r²SCAN predicts that an excess electron self-trapped as a small polaron in I1 Li2 O6 Sc1 (#146) has a polaron self-trapping energy of 0.88 eV, a level position below the CBM of 2.23 eV, a structural distortion energy ΔE_dist of 1.35 eV and a hopping energy barrier E_hop of 0.88 eV.
r²SCAN predicts that a self-trapped hole in BeSiAsP (I212121) (remark: no self-trapped carrier was found) has a polaron self-trapping energy of 0.00 eV.
r2SCAN+rVV10 predicts that an excess electron self-trapped as a small polaron in Ag1 Ga1 P2 Se6 (#163) (remark: no self-trapped carrier was found) has a polaron self-trapping energy of 0.00 eV.
r²SCAN predicts that a self-trapped hole in GeSi3O8 (P3221) has a polaron self-trapping energy of 0.75 eV, a height of the level above the top of the valence band of 2.10 eV, a structural distortion energy ΔE_dist of 1.35 eV and a hopping energy barrier E_hop of 0.35 eV.
r²SCAN predicts that an excess electron self-trapped as a small polaron in As4 Ca3 Cu2 Zn2 (#164) (remark: no self-trapped carrier was found) has a polaron self-trapping energy of 0.00 eV.
r²SCAN predicts that a self-trapped hole in Zn2Si2AsP3 (C2) (remark: no self-trapped carrier was found) has a polaron self-trapping energy of 0.00 eV.
r²SCAN gives a self-trapped hole (STH) in Cl1 O3 Se1 Sm1 (#62) a polaron self-trapping energy of 0.77 eV, a height of the level above the top of the valence band of 1.90 eV and a structural distortion energy ΔE_dist of 1.13 eV.
r²SCAN gives a self-trapped hole (STH) in Ca3 S2 Se1 (#164) (remark: no self-trapped carrier was found) a polaron self-trapping energy of 0.00 eV.
r²SCAN gives a self-trapped hole (STH) in As26 Ga27 N1 (#1) (remark: no self-trapped carrier was found) a polaron self-trapping energy of 0.00 eV.
r²SCAN gives a self-trapped electron in double perovskite Ba2ScTaO6 (Fm-3m) (remark: no self-trapped carrier was found) a polaron self-trapping energy of 0.00 eV.
r²SCAN gives a self-trapped hole in wadsleyite (Mg2SiO4) (Imma) a polaron self-trapping energy of 1.04 eV, a height of the level above the top of the valence band of 2.51 eV, a structural distortion energy ΔE_dist of 1.47 eV and a hopping energy barrier E_hop of 0.11 eV.
r2SCAN+rVV10 predicts that a self-trapped electron in Cd4Se3S (Pmn21) (remark: no self-trapped carrier was found) has a polaron self-trapping energy of 0.00 eV.
r2SCAN+rVV10 predicts that a self-trapped hole (STH) in ordered Ga0.8Al0.2Sb (#160) (remark: no self-trapped carrier was found) has a polaron self-trapping energy of 0.00 eV.
r2SCAN+rVV10 predicts that a self-trapped hole (STH) in S4 Si1 Tl4 (#9) (remark: no self-trapped carrier was found) has a polaron self-trapping energy of 0.00 eV.
r²SCAN gives a self-trapped hole (STH) in N6 O1 P4 (#58) a polaron self-trapping energy of 0.50 eV, a height of the level above the top of the valence band of 1.16 eV, a structural distortion energy ΔE_dist of 0.66 eV and a hopping energy barrier E_hop of 0.16 eV.
r²SCAN predicts that a self-trapped hole (STH) in I1 Mo1 O6 Rb1 (#33) has a polaron self-trapping energy of 0.64 eV, a height of the level above the top of the valence band of 1.58 eV, a structural distortion energy ΔE_dist of 0.94 eV and a hopping energy barrier E_hop of 0.14 eV.